Calculations on the (0 1 0) surface of titanium iron arsenide (Ti₄Fe₂As₃) (Amm2, orthorhombic) (5.5 Å film) with DFT-PBEsol yield a workfunction of 4.03 eV.